According to r2SCAN+rVV10, atomic O adsorbed on fluorinated monoclinic ZrO2(-111), with 18.0 F per nm² (θ = 0.75 nm⁻²) (remark: not checked against measurements; the surface is metastable, as it has a lower form; a bond of the surface opens) has an adsorption energy (negative if bound) of -1.73 eV and an adsorption energy (against half a free O2 molecule) of 1.10 eV.

According to transition-state theory on rev-vdW-DF2//r2SCAN+rVV10, the reaction N-H* + MoCl5 → N-MoCl4* + HCl at a full inhibitor layer of octylphosphonic acid (bound by OctPO3H2 + NH2* → PC8H18O3* + NH3; 4.3 per nm²), less one molecule per cell, on amorphous Si3N4, surface groups: 4.3 NH2/nm² + 4.3 NH/nm² (surface cell area 1.16 nm², p = 10 Pa) (remark: not checked against measurements; a higher saddle may lie on the way; from a constrained structure, not a true saddle; its edge-sharing tetrahedra may be unusually reactive; one patch of a glass that a learned potential made; the reference layer relaxed to a lower form; the slab has a lower form; with estimated vibrations) has a log10 of the net rate per site in s⁻¹, ignoring competing reactions (250 °C) of -32.1, a log10 of the net rate per site in s⁻¹, ignoring competing reactions (400 °C) of -25.4 and a log10 of the net rate per site in s⁻¹, ignoring competing reactions (550 °C) of -21.1.